Formula	Space group	Theory	Result
Ca2Pd4Ga3Ge	P-4m2	r2SCAN meta-GGA	11 component of the elastic stiffness tensor in Voigt notation 111 GPa; 12 component of the elastic stiffness tensor in Voigt notation 61.8 GPa; 13 component of the elastic stiffness tensor in Voigt notation 99.4 GPa; 33 component of the elastic stiffness tensor in Voigt notation 119 GPa; 44 component of the elastic stiffness tensor in Voigt notation 30.4 GPa; 66 component of the elastic stiffness tensor in Voigt notation 7.8 GPa
orthorhombic Gd₂TiO₅	-	r2SCAN meta-GGA	44 component of the elastic stiffness tensor in Voigt notation 92.3 GPa; 55 component of the elastic stiffness tensor in Voigt notation 56.8 GPa; 66 component of the elastic stiffness tensor in Voigt notation 70.6 GPa
Mg2RhAu	P4/mmm	r2SCAN meta-GGA	11 component of the elastic stiffness tensor in Voigt notation 187 GPa; 12 component of the elastic stiffness tensor in Voigt notation 66.2 GPa; 13 component of the elastic stiffness tensor in Voigt notation 96.4 GPa; 33 component of the elastic stiffness tensor in Voigt notation 140 GPa; 44 component of the elastic stiffness tensor in Voigt notation 78.1 GPa; 66 component of the elastic stiffness tensor in Voigt notation 59.7 GPa
GdNiO3	R-3c	r2SCAN+U	11 component of the elastic stiffness tensor in Voigt notation 292 GPa; 12 component of the elastic stiffness tensor in Voigt notation 168 GPa; 13 component of the elastic stiffness tensor in Voigt notation 122 GPa; 33 component of the elastic stiffness tensor in Voigt notation 287 GPa; 44 component of the elastic stiffness tensor in Voigt notation 88.8 GPa; 14 component of the elastic stiffness tensor in Voigt notation -7.3 GPa
K₂CeSi₆O₁₅	C2/c	r2SCAN meta-GGA	44 component of the elastic stiffness tensor in Voigt notation 4.7 GPa; 55 component of the elastic stiffness tensor in Voigt notation 30.6 GPa; 66 component of the elastic stiffness tensor in Voigt notation 33.1 GPa; 15 component of the elastic stiffness tensor in Voigt notation 0.8 GPa; 25 component of the elastic stiffness tensor in Voigt notation 7.6 GPa; 35 component of the elastic stiffness tensor in Voigt notation -2.6 GPa
Zr4NiBi2	I4/mcm	r2SCAN meta-GGA	11 component of the elastic stiffness tensor in Voigt notation 135 GPa; 12 component of the elastic stiffness tensor in Voigt notation 52.5 GPa; 13 component of the elastic stiffness tensor in Voigt notation 56.5 GPa; 33 component of the elastic stiffness tensor in Voigt notation 176 GPa; 44 component of the elastic stiffness tensor in Voigt notation 36.2 GPa; 66 component of the elastic stiffness tensor in Voigt notation 45.4 GPa
V₆ZnGa	Amm2	r2SCAN meta-GGA	44 component of the elastic stiffness tensor in Voigt notation 52.3 GPa; 55 component of the elastic stiffness tensor in Voigt notation 53.8 GPa; 66 component of the elastic stiffness tensor in Voigt notation 53.4 GPa
AgAuSe₄	P2/c	r2SCAN meta-GGA	44 component of the elastic stiffness tensor in Voigt notation 14.1 GPa; 55 component of the elastic stiffness tensor in Voigt notation 26.4 GPa; 66 component of the elastic stiffness tensor in Voigt notation 21.4 GPa; 15 component of the elastic stiffness tensor in Voigt notation -2.6 GPa; 25 component of the elastic stiffness tensor in Voigt notation -5.2 GPa; 35 component of the elastic stiffness tensor in Voigt notation 3.6 GPa